According to transition-state theory on optB88-vdW//r2SCAN+rVV10, the reaction Si-H* + Mo(PhEt)2 → Si-Mo(PhEt)(PhEt·H)* (Mo(PhEt)2 = bis(ethylbenzene)molybdenum) on H-passivated Si(100)-2×1 with each dimer atom bonded to one H (supercell area 1.18 nm², p_gas = 10 Pa) (remark: r2SCAN+rVV10 missed its lab check on sticking probabilities; a lower path may exist; a structure isn't fully relaxed; an electron probably moves on adsorption; crowded by its periodic images; the product can fall back, so it assumes a further step that takes 1 s; the saddle may be that of another motion) has a log10 of the site-normalised net rate (s⁻¹) at 150 °C, parallel reactions not considered of -15.1, a log10 of the site-normalised net rate (s⁻¹) at 250 °C, parallel reactions not considered of -15.1, a log10 of the site-normalised net rate (s⁻¹) at 350 °C, parallel reactions not considered of -15.0 and a log10 of the site-normalised net rate (s⁻¹) at 450 °C, parallel reactions not considered of -15.0.
According to r2SCAN-D4//ωB97X-D3(BJ), gaseous CFCl3 (name: trichlorofluoromethane) (remark: this method's mean absolute error is over its lab check's limit) has an IE_v of 11.07 eV.
At the scalar-relativistic PBE0 level, an isolated pair of neutral Ta and W atoms (lowest electronic state found, relative to the separate atoms) (remark: not checked against measurements) shows an interaction energy at a separation of 0.45 Å of 7143.3 eV, an interaction energy at a separation of 0.5 Å of 5018.6 eV, an interaction energy at a separation of 0.6 Å of 2541.8 eV, an interaction energy at a separation of 0.7 Å of 1361.2 eV, an interaction energy at a separation of 0.8 Å of 764.4 eV and an interaction energy at a separation of 0.9 Å of 440.2 eV.
According to r2SCAN with HSE06 band edges, a chromium dopant on a magnesium site in magnesium aluminum oxide spinel in Fd-3m (remark: this method missed its lab check) has a lowest stable charge state q of -1 e.
At the r2SCAN-D4//ωB97X-D3(BJ) level, an intermediate of the gas-phase ligand exchange Ir(acac)(cod) + Si2H6 → IrH(cod) + CH3C(O)CHC(CH3)OSiH2SiH3 (singlet, whose only reacting bonds are the old Ir-O and the new Ir-H; acac: acetylacetonate, cod: 1,5-cyclooctadiene) (remark: not checked against measurements) shows an enthalpy at 298 K with respect to the infinitely separated reactants of -57.3 kJ/mol.
According to HSE06 on r2SCAN geometries, an In atom (neighbours O at 2.02, 2.11, 2.12, 2.13 and 2.21 Å; nearest metal Ga at 3.01 Å; 2.69 Å from the defect) at interstitial H (charge 0; as H on metal; nearest metals In at 2.1 Å, In at 2.7 Å, In at 2.8 Å, Zn at 3.0 Å and In at 3.4 Å) in low-density amorphous InGaZnO4 (5.53 g/cm³) (remark: a learned potential made the glass; this form is never the stable one in HSE06) has a s-orbital spin population in the atom's PAW sphere of -0.004 electrons, an α minus β p-electron population in the atom's PAW sphere of -0.005 electrons and a net spin of d character in the atom's projector augmented-wave sphere of -0.001 electrons.
At the rev-vdW-DF2 level, a single Cu adatom on clean NiAl(110) (remark: the same calculation in r2SCAN+rVV10 missed its lab check on metal adatoms) shows an adatom adsorption energy, E_ads = E(slab+atom) − E(slab) − E(atom) of -3.049 eV.
At the HSE06 hybrid DFT level, interstitial silicon diffusion in gallium(III) phosphide (GaP) (path: the lowest for long-range travel, charge 0) (remark: a rival form or path lies close; not checked against measurements) shows a lowest eigenvalue of the saddle-point elastic dipole tensor relative to the orientation-averaged ground state (positive for lattice expansion) of -5.8 eV, an intermediate principal component of the activation elastic dipole, saddle point minus orientation-averaged ground state (positive if it expands the crystal) of -2.1 eV and a max. principal value of the migration dipole tensor, transition state minus orientational average of the ground state (> 0 for expansion) of 0.3 eV.